| crystal | space group | method | static dielectric constant ε0 |
|---|---|---|---|
| samarium oxysulfide | P-3m1 | DFT (r2SCAN) | 13.3 |
| Ca6NbO8 | Fm-3m | PBEsol+U | 13.1 |
| BaBi2O4 | R-3m | r2SCAN and r2SCAN+rVV10 | 11.6 |
| LaWO4Cl | Pnma | DFT (r2SCAN) | 18.8 |